DFT results

beta-Si3N4 (0001) surface bearing 6.0 NH2 and 6.0 NH per nm², etch step (*N)SiF3 + HCl(g) + H2O(g) → *NH + H2O(g) + SiClF3(g) (HCl breaking the last Si-N back bond, with H2O as the proton's relay; once the site has reacted with 2 HF; the site also has a dative bond), 1.50 nm² cell by r²SCAN+rVV10 (remark: other bonds change too; the reference surface relaxed to a lower form) => bond length of the newly formed N–H bond in the product state 1.01 Å